Calculated properties

Task: estimate the ωB97M-V/C-PCM//B3LYP-D4 result for the aqueous cleavage of the Si-B bond of SiH2(OH)-BH3⁻ (a cluster model of boron-doped silicon) by NH2O⁻ (3 further explicit waters, etchant at 1 mol/L, direct path with no adduct) (remark: this method missed its lab check; continuum solvation is poor at so high a charge).
Answer: Gibbs energy change ΔG for forming the prereaction complex from the separated reactants at 25 °C 8.2 kJ mol⁻¹, G(TS1) − G(separated reactants) for H transfer at 25 °C 131.2 kJ mol⁻¹, relative Gibbs energy of the intermediate (bond unbroken, 25 °C, separated reactants = 0) 72.5 kJ mol⁻¹, ΔG(TS2) relative to separated reactants at 25 °C, Si–O forms and Si–B breaks 78.0 kJ mol⁻¹ and relative free energy of the product complex (PC) at 25 °C, with the sum of the isolated reactants set to zero -95.8 kJ mol⁻¹

Q: What does ωB97M-V/C-PCM//B3LYP-D4 give for the aqueous cleavage of the Si-N bond of Si(CH3)3-NHSiH3 (a cluster model of SiCN) by H3PO4 with H3O⁺ (3 further explicit waters, etchant at 1 mol/L, its parts already together, direct path with no adduct) (remark: this method missed its lab check)?
A: The Gibbs energy change ΔG for forming the prereaction complex from the separated reactants at 25 °C is -3.1 kJ mol⁻¹, the G(TS) − G(separated reactants) at 25 °C for forming Si-O, breaking Si-N and transferring H is 25.8 kJ mol⁻¹ and the relative free energy of the product complex (PC) at 25 °C, with the sum of the isolated reactants set to zero is -59.5 kJ mol⁻¹.

Q: What does ωB97M-V/SMD//B3LYP-D4 give for the wet-etch step in which aqueous OH⁻ breaks the Zr-O bond of the ZrO2 cluster model Zr(OH)3-OZr(OH)3 (with 6 extra water molecules treated explicitly, 1 mol L⁻¹ etchant, via hydrolysis) (remark: this method missed its lab check; includes the metal's uptake of water; the metal may hold too few waters; forms with a further bridge, which can be much lower, were left out)?
A: The Gibbs energy change ΔG for forming the prereaction complex from the separated reactants at 25 °C is -133.7 kJ mol⁻¹, the transition-state Gibbs energy with respect to the separated reactants (Zr–O scission, 25 °C) is -85.8 kJ mol⁻¹ and the relative free energy of the product complex (PC) at 25 °C, with the sum of the isolated reactants set to zero is -113.1 kJ mol⁻¹.

Task: estimate the LC-ωPBE-D3(BJ)/SMD//B3LYP-D4 result for the aqueous cleavage of the Si-N bond of Si(NHSiH3)2(NH2)-NH2 (a cluster model of silicon nitride) by H3PO4 with H3O⁺ (3 further explicit waters, etchant at 1 mol/L, its parts already together, associative path) (remark: this method missed its lab check).
Answer: Gibbs energy change ΔG for forming the prereaction complex from the separated reactants at 25 °C -24.9 kJ mol⁻¹, Gibbs free energy of the first transition state (Si-O bond formation) relative to the separated reactants at 25 °C -20.7 kJ mol⁻¹, free energy ΔG of the reaction intermediate referenced to infinitely separated reactants (adduct, 25 °C) -96.2 kJ mol⁻¹, G_rel(TS2) at 25 °C (Si–N bond rupture, isolated reactants = 0) -65.2 kJ mol⁻¹ and relative free energy of the product complex (PC) at 25 °C, with the sum of the isolated reactants set to zero -118.5 kJ mol⁻¹

Task: estimate the LC-ωPBE-D3(BJ)/SMD//B3LYP-D4 result for the Si–N bond-breaking reaction between HF2⁻ and a cluster mimicking silicon nitride (Si(NH2)3-NH2) under aqueous conditions (with 2 extra explicit water molecules and 1 M etchant, via an associative route) (remark: this method missed its lab check).
Answer: Gibbs energy change ΔG for forming the prereaction complex from the separated reactants at 25 °C 21.1 kJ mol⁻¹, Gibbs free energy of the first transition state (Si-F bond formation) relative to the separated reactants at 25 °C 43.2 kJ mol⁻¹, relative free energy ΔG of the adduct IM1 at 25 °C (separated reactants taken as zero) -18.3 kJ mol⁻¹, G(INT2, adduct) − G(separated reactants) at 25 °C -17.6 kJ mol⁻¹, G_rel(TS2) at 25 °C (Si–N bond rupture, isolated reactants = 0) 11.8 kJ mol⁻¹ and relative free energy of the product complex (PC) at 25 °C, with the sum of the isolated reactants set to zero -56.0 kJ mol⁻¹

Q: What does ωB97M-V/SMD//B3LYP-D4 give for HF-induced Si–O scission of Si(OH)3-OSi(NH2)3 (SiON cluster model) in water (with 3 extra explicit water molecules and 1 M etchant, via an associative route) (remark: this method missed its lab check)?
A: The Gibbs energy change ΔG for forming the prereaction complex from the separated reactants at 25 °C is -15.2 kJ mol⁻¹, the Gibbs free energy of the first transition state (Si-F bond formation) relative to the separated reactants at 25 °C is 18.9 kJ mol⁻¹, the free energy ΔG of the reaction intermediate referenced to infinitely separated reactants (adduct, 25 °C) is -8.1 kJ mol⁻¹, the G_rel(TS2) at 25 °C (Si–O bond rupture, isolated reactants = 0) is 26.8 kJ mol⁻¹ and the relative free energy of the product complex (PC) at 25 °C, with the sum of the isolated reactants set to zero is 5.6 kJ mol⁻¹.

Q: What does PBE0-D3(BJ)/SMD//B3LYP-D4 give for the wet-etch step in which aqueous OH⁻ breaks the Ge-O bond of the GeO2 cluster model Ge(OH)3-OGe(OH)3 (1 further explicit water, etchant at 1 mol/L, associative path) (remark: this method missed its lab check; with so few waters the separated reactants lie too high, so the etchant seems too reactive)?
A: The Gibbs energy change ΔG for forming the prereaction complex from the separated reactants at 25 °C is -53.5 kJ mol⁻¹, the relative Gibbs energy of TS1 (Ge-O bond forming and H transfer, 25 °C, separated reactants taken as zero) is -29.0 kJ mol⁻¹, the free energy ΔG of the reaction intermediate referenced to infinitely separated reactants (adduct, 25 °C) is -54.7 kJ mol⁻¹, the G_rel(TS2) at 25 °C (Ge–O bond rupture, isolated reactants = 0) is -21.7 kJ mol⁻¹ and the relative free energy of the product complex (PC) at 25 °C, with the sum of the isolated reactants set to zero is -48.7 kJ mol⁻¹.

Task: estimate the PBE0-D3(BJ)/SMD//B3LYP-D4 result for H3O⁺-mediated hydrolytic cleavage of the Si–Si bond in the silicon model cluster SiH(SiH3)F-SiH3 in aqueous acid (with 3 extra explicit water molecules and 1 M etchant, via an associative route) (remark: this method missed its lab check; probably too high, as the hydronium must stay beside the bond).
Answer: Gibbs energy change ΔG for forming the prereaction complex from the separated reactants at 25 °C 35.6 kJ mol⁻¹, free energy ΔG of the reaction intermediate referenced to infinitely separated reactants (adduct, 25 °C) 64.0 kJ mol⁻¹, TS2 free energy relative to the sum of the isolated reactants (Si-Si breaking, transfer of 2 H, T = 25 °C) 154.0 kJ mol⁻¹ and relative free energy of the product complex (PC) at 25 °C, with the sum of the isolated reactants set to zero -39.9 kJ mol⁻¹

Q: What does LC-ωPBE-D3(BJ)/SMD//B3LYP-D4 give for Sc-N bond breaking by F⁻(aq) in ScN modeled as a Sc(OH)2(H2O)-NHSc(OH)2(H2O) cluster (with 3 extra explicit water molecules and 1 M etchant, route where the new group first attaches to the metal) (remark: this method missed its lab check; includes the metal's uptake of water; the metal may hold too few waters; forms with a further bridge, which can be much lower, were left out)?
A: The Gibbs energy change ΔG for forming the prereaction complex from the separated reactants at 25 °C is -37.1 kJ mol⁻¹, the Gibbs free energy of the first transition state (Sc-F bond formation) relative to the separated reactants at 25 °C is -3.8 kJ mol⁻¹ and the relative free energy of the product complex (PC) at 25 °C, with the sum of the isolated reactants set to zero is -126.8 kJ mol⁻¹.

Q: What does PBE0-D3(BJ)/SMD//B3LYP-D4 give for the aqueous-phase hydrolysis of the Ge-Si linkage by water in the GeH2(SiH3)-SiH3 cluster representing SiGe (direct pathway with no adduct intermediate, in pure water, 6 extra water molecules treated explicitly) (remark: this method missed its lab check)?
A: The Gibbs energy change ΔG for forming the prereaction complex from the separated reactants at 25 °C is 17.4 kJ mol⁻¹, the relative free energy of the post-cleavage intermediate carrying a new group on its center (25 °C, sum of isolated reactants set to zero) is 177.1 kJ mol⁻¹ and the relative free energy of the product complex (PC) at 25 °C, with the sum of the isolated reactants set to zero is 41.2 kJ mol⁻¹.

Task: estimate the r2SCAN-D4/SMD//B3LYP-D4 result for NH3-promoted hydrolytic cleavage of the Si–O bond of Si(NH2)(OH)2-OSiH3 (a cluster representing silicon oxynitride) in water (with 3 extra explicit water molecules and 1 M etchant, via an associative route) (remark: this method missed its lab check).
Answer: Gibbs energy change ΔG for forming the prereaction complex from the separated reactants at 25 °C 7.7 kJ mol⁻¹, relative Gibbs energy of TS1 (Si-O bond forming and H transfer, 25 °C, separated reactants taken as zero) 36.1 kJ mol⁻¹, free energy ΔG of the reaction intermediate referenced to infinitely separated reactants (adduct, 25 °C) -0.3 kJ mol⁻¹, G_rel(TS2) at 25 °C (Si–O bond rupture, isolated reactants = 0) 41.6 kJ mol⁻¹ and relative free energy of the product complex (PC) at 25 °C, with the sum of the isolated reactants set to zero 10.3 kJ mol⁻¹

Task: estimate the ωB97M-V/C-PCM//B3LYP-D4 result for the aqueous oxidation of the Si-Si bond of SiH(OH)-Si on an edge of a ten-atom cage cut from silicon and capped with H, as on a (100) face (a cluster model of silicon) by H2O2 with HCl (3 further explicit waters, etchant at 1 mol/L, its parts already together, multistep oxidation) (remark: this method missed its lab check).
Answer: Gibbs energy change ΔG for forming the prereaction complex from the separated reactants at 25 °C 22.6 kJ mol⁻¹, free energy ΔG of the reaction intermediate referenced to infinitely separated reactants (adduct, 25 °C) 48.4 kJ mol⁻¹, Gibbs energy at 25 °C of the 2nd TS (forming bond Si–O, breaking bonds Si–Si and O–O, 2 hydrogen transfers) minus that of the separated reactants 107.8 kJ mol⁻¹ and relative free energy of the product complex (PC) at 25 °C, with the sum of the isolated reactants set to zero -496.0 kJ mol⁻¹

Q: What does PBE0-D3(BJ)/SMD//B3LYP-D4 give for the aqueous cleavage of the Ti-N bond of Ti(OOH)(OH)2-NHTi(OH)3 (a cluster model of titanium nitride in peroxide) by HO2⁻ (keeping its O-O bond) (3 further explicit waters, etchant at 1 mol/L, a path on which the metal first binds the new group) (remark: this method missed its lab check; includes the metal's uptake of water; the metal may hold too few waters; forms with a further bridge, which can be much lower, were left out)?
A: The Gibbs energy change ΔG for forming the prereaction complex from the separated reactants at 25 °C is -51.8 kJ mol⁻¹, the ΔG for forming the first intermediate, with the bond unbroken and a new non-water ligand on the metal, from the separate reactants at 25 °C is -22.6 kJ mol⁻¹, the G_rel of the 2nd TS (H transfer, 25 °C, reference: reactants at infinite separation) is -23.9 kJ mol⁻¹, the Gibbs free energy of the second intermediate (bond intact, new non-water ligand on the metal) relative to the separated reactants at 25 °C is -66.4 kJ mol⁻¹, the G(INT3) − G(separated reactants) at 25 °C with the bond intact and a new non-water group bound to the metal is -49.2 kJ mol⁻¹ and the TS3 free energy referenced to the free reactants (H transfer, 25 °C) is -53.5 kJ mol⁻¹.

Q: What does PBE0-D3(BJ)/SMD//B3LYP-D4 give for HF-induced Si–Si bond scission in the silicon model cluster Si(SiH3)(OH)2–SiH3 in the aqueous phase (no explicit water beyond the model, etchant concentration 1 mol·L⁻¹, direct mechanism, no adduct formed) (remark: this method missed its lab check)?
A: The Gibbs energy change ΔG for forming the prereaction complex from the separated reactants at 25 °C is 1.7 kJ mol⁻¹, the TS ΔG relative to infinitely separated reactants, Si-F bond formation, Si-Si bond cleavage and H transfer, 25 °C is 151.3 kJ mol⁻¹ and the relative free energy of the product complex (PC) at 25 °C, with the sum of the isolated reactants set to zero is -116.4 kJ mol⁻¹.

Task: estimate the ωB97M-V/SMD//B3LYP-D4 result for water-induced Si–Si bond scission in the SiH(SiH3)2-SiH3 cluster model of silicon in aqueous solution (direct pathway with no adduct intermediate, in pure water, 2 extra water molecules treated explicitly) (remark: this method missed its lab check).
Answer: Gibbs energy change ΔG for forming the prereaction complex from the separated reactants at 25 °C 23.9 kJ mol⁻¹, TS ΔG relative to infinitely separated reactants, Si-O bond formation, Si-Si bond cleavage and H transfer, 25 °C 151.9 kJ mol⁻¹ and relative free energy of the product complex (PC) at 25 °C, with the sum of the isolated reactants set to zero -31.7 kJ mol⁻¹

Task: estimate the LC-ωPBE-D3(BJ)/SMD//B3LYP-D4 result for hydrolytic cleavage of the Si-O linkage of Si(CF3)(OH)2-OSiH3 in neutral water (cluster model, low-k film or silane monolayer) (associative route in pure H₂O, 3 explicit waters in addition to the reactants) (remark: this method missed its lab check).
Answer: Gibbs energy change ΔG for forming the prereaction complex from the separated reactants at 25 °C 5.6 kJ mol⁻¹, Gibbs free energy of the first transition state (Si-O bond formation) relative to the separated reactants at 25 °C 27.6 kJ mol⁻¹, relative free energy ΔG of the adduct IM1 at 25 °C (separated reactants taken as zero) 21.6 kJ mol⁻¹, G(INT2, adduct) − G(separated reactants) at 25 °C 43.6 kJ mol⁻¹, G_rel of the 3rd intermediate (adduct, T = 25 °C, zero at isolated reactants) 37.4 kJ mol⁻¹ and relative Gibbs energy of TS4 (Si-O bond breaking, 25 °C, separated reactants set to zero) 45.5 kJ mol⁻¹

Q: What does r2SCAN-D4/SMD//B3LYP-D4 give for the aqueous cleavage of the Si-O bond of SiF3-OSiH3 (a cluster model of SiO2) by HF (2 further explicit waters, etchant at 1 mol/L, associative path) (remark: this method missed its lab check)?
A: The Gibbs energy change ΔG for forming the prereaction complex from the separated reactants at 25 °C is 19.1 kJ mol⁻¹, the relative Gibbs energy of TS1 (Si-F bond forming and H transfer, 25 °C, separated reactants taken as zero) is 21.6 kJ mol⁻¹, the relative free energy ΔG of the adduct IM1 at 25 °C (separated reactants taken as zero) is 3.8 kJ mol⁻¹, the free energy of the Si–O bond-forming/H-transfer transition state TS2 at 25 °C relative to the reactants at infinite separation is 37.2 kJ mol⁻¹, the G(INT2, adduct) − G(separated reactants) at 25 °C is 3.3 kJ mol⁻¹ and the G(TS3, Si-O breaking) − ΣG(isolated reactants) at 25 °C is 27.5 kJ mol⁻¹.

Q: What does ωB97M-V/C-PCM//B3LYP-D4 give for the breaking of the Hf-O bond in a cluster model of HfO2, Hf(OH)3-OHf(OH)3, on reaction with H3PO4 in the aqueous phase (with 3 extra explicit water molecules and 1 M etchant, route where the new group first attaches to the metal) (remark: this method missed its lab check; includes the metal's uptake of water; the metal may hold too few waters; forms with a further bridge, which can be much lower, were left out)?
A: The Gibbs energy change ΔG for forming the prereaction complex from the separated reactants at 25 °C is -132.0 kJ mol⁻¹, the Gibbs free energy of the first transition state (Hf-O bond formation) relative to the separated reactants at 25 °C is -116.0 kJ mol⁻¹, the G(intermediate) − G(separated reactants) at 25 °C (bond intact, new non-aqua ligand on the metal) is -189.8 kJ mol⁻¹, the G_rel(TS2) at 25 °C (Hf–O bond rupture, isolated reactants = 0) is -143.5 kJ mol⁻¹ and the relative free energy of the product complex (PC) at 25 °C, with the sum of the isolated reactants set to zero is -139.9 kJ mol⁻¹.

Q: What does ωB97M-V/C-PCM//B3LYP-D4 give for the oxidation of the Si–Ge bond in the SiGe cluster model Si(OH)F2-GeH3 by HO2⁻ in water (3 extra explicit H2O, [etchant] = 1 M, multistep oxidation pathway) (remark: this method missed its lab check)?
A: The Gibbs energy change ΔG for forming the prereaction complex from the separated reactants at 25 °C is -38.2 kJ mol⁻¹, the free energy ΔG of the reaction intermediate referenced to infinitely separated reactants (adduct, 25 °C) is -52.0 kJ mol⁻¹, the TS2 free energy at 25 °C referenced to infinitely separated reactants (Ge-O bond making, Si-Ge and O-O bond breaking, H transfer) is -22.2 kJ mol⁻¹ and the relative free energy of the product complex (PC) at 25 °C, with the sum of the isolated reactants set to zero is -514.0 kJ mol⁻¹.

Q: What does PBE0-D3(BJ)/SMD//B3LYP-D4 give for SiH3-SiH3 as a silicon cluster model, Si-Si bond oxidized by HO2⁻(aq) (additional explicit waters: none, etchant: 1 mol/L, oxidation mechanism: stepwise) (remark: this method missed its lab check; with so few waters the separated reactants lie too high, so the etchant seems too reactive)?
A: The Gibbs energy change ΔG for forming the prereaction complex from the separated reactants at 25 °C is 23.4 kJ mol⁻¹, the Gibbs free energy of the first transition state (Si-O bond formation) relative to the separated reactants at 25 °C is 31.5 kJ mol⁻¹, the ΔG(IM1) vs. separated reactants (bond intact, 25 °C) is -9.8 kJ mol⁻¹, the Gibbs energy of the second transition state relative to the separated reactants, Si–O forms and Si–O breaks, 25 °C is 22.0 kJ mol⁻¹, the G(INT2, adduct) − G(separated reactants) at 25 °C is -10.3 kJ mol⁻¹ and the Gibbs energy of the third transition state relative to the separated reactants (Si-O forms, Si-Si breaks and O-O breaks, 25 °C) is 5.2 kJ/mol.

Q: What does LC-ωPBE-D3(BJ)/SMD//B3LYP-D4 give for the wet-etch step in which aqueous OH⁻ breaks the Si-Ge bond of the SiGe cluster model Si(GeH3)(OH)2-GeH3 (with 4 extra explicit water molecules and 1 M etchant, via an associative route) (remark: this method missed its lab check)?
A: The Gibbs energy change ΔG for forming the prereaction complex from the separated reactants at 25 °C is -16.8 kJ mol⁻¹, the Gibbs free energy of the first transition state (Si-O bond formation) relative to the separated reactants at 25 °C is 44.4 kJ mol⁻¹, the relative free energy ΔG of the adduct IM1 at 25 °C (separated reactants taken as zero) is 16.6 kJ mol⁻¹, the G_rel of intermediate 2 after bond scission and attachment of a new group to the center (25 °C, reference: separated reactants) is -19.1 kJ mol⁻¹, the TS3 free energy referenced to the free reactants (H transfer, 25 °C) is -14.0 kJ mol⁻¹ and the relative free energy of the product complex (PC) at 25 °C, with the sum of the isolated reactants set to zero is -100.1 kJ mol⁻¹.

Q: What does PBE0-D3(BJ)/SMD//B3LYP-D4 give for attack by two HF(aq) on the SiN_x model cluster Si(NHSiH3)2(NH2)-NHSiH3 with rupture of the Si–N bond (3 additional explicit water molecules, 1 M preassociated etchant, associative pathway) (remark: this method missed its lab check)?
A: The Gibbs energy change ΔG for forming the prereaction complex from the separated reactants at 25 °C is -20.2 kJ mol⁻¹, the relative Gibbs energy of TS1 (Si-F bond forming and H transfer, 25 °C, separated reactants taken as zero) is 22.6 kJ mol⁻¹, the relative free energy ΔG of the adduct IM1 at 25 °C (separated reactants taken as zero) is -38.4 kJ mol⁻¹, the G_rel of the 2nd TS (2 H transfers, T = 25 °C, zero at isolated reactants) is -27.8 kJ mol⁻¹, the G(INT2, adduct) − G(separated reactants) at 25 °C is -40.6 kJ mol⁻¹ and the G(TS3, Si-N breaking) − ΣG(isolated reactants) at 25 °C is -6.6 kJ mol⁻¹.

Task: estimate the ωB97M-V/C-PCM//B3LYP-D4 result for Sn–O bond cleavage in Sn(OH)F2-OSn(OH)3 (a cluster model of SnO2) by H2O2 in aqueous solution with the reagent's O–O bond left intact (with 3 extra explicit water molecules and 1 M etchant, route where the new group first attaches to the metal) (remark: this method missed its lab check; includes the metal's uptake of water; the metal may hold too few waters; forms with a further bridge, which can be much lower, were left out).
Answer: Gibbs energy change ΔG for forming the prereaction complex from the separated reactants at 25 °C -133.4 kJ mol⁻¹, Gibbs free energy of the first transition state (Sn-O bond formation) relative to the separated reactants at 25 °C -105.3 kJ mol⁻¹, G(intermediate) − G(separated reactants) at 25 °C (bond intact, new non-aqua ligand on the metal) -146.7 kJ mol⁻¹ and relative free energy of the product complex (PC) at 25 °C, with the sum of the isolated reactants set to zero -98.5 kJ mol⁻¹

Q: What does r2SCAN-D4/SMD//B3LYP-D4 give for the aqueous cleavage of the Hf-N bond of HfF3-NHHf(OH)3 (a cluster model of the oxidised surface of a nitride of Hf) by H2O2 (keeping its O-O bond) (3 further explicit waters, etchant at 1 mol/L, a path on which the metal first binds the new group) (remark: this method missed its lab check; includes the metal's uptake of water; the metal may hold too few waters; forms with a further bridge, which can be much lower, were left out)?
A: The Gibbs energy change ΔG for forming the prereaction complex from the separated reactants at 25 °C is -178.1 kJ mol⁻¹, the Gibbs free energy of the first transition state (Hf-O bond formation) relative to the separated reactants at 25 °C is -156.2 kJ mol⁻¹, the ΔG for forming the first intermediate, with the bond unbroken and a new non-water ligand on the metal, from the separate reactants at 25 °C is -190.0 kJ mol⁻¹, the G_rel of the 2nd TS (H transfer, 25 °C, reference: reactants at infinite separation) is -188.8 kJ mol⁻¹, the Gibbs free energy of the second intermediate (bond intact, new non-water ligand on the metal) relative to the separated reactants at 25 °C is -211.2 kJ mol⁻¹ and the G(TS3, Hf-N breaking) − ΣG(isolated reactants) at 25 °C is -147.1 kJ mol⁻¹.